Calculated properties

Y4TeSe2 (R-3m), neutral Se vacancy, 28-atom cell, from the pure elements
functional: MACE-MPA-0 (machine-learned potential)
formation energy: 3.97 eV

LaZnHfAs3 (P21/m), neutral Zn-on-As antisite (next to 1 Hf, 2 La and 3 Zn), 24-atom cell, from the pure elements
functional: DFT-HSE06
remark: doubtful: it includes the strain energy of another functional's geometry
formation energy: 2.52 eV

K2AlH5 (P4/mmm), neutral V_H center (2-fold site), 32-atom cell, from the pure elements
functional: DFT-r2SCAN
formation energy: 1.39 eV

Na3Ba3PBi2 (P31m), neutral P_i center, 27-atom cell, from the pure elements
functional: DFT-HSE06
remark: doubtful: it includes the strain energy of another functional's geometry
formation energy: 0.29 eV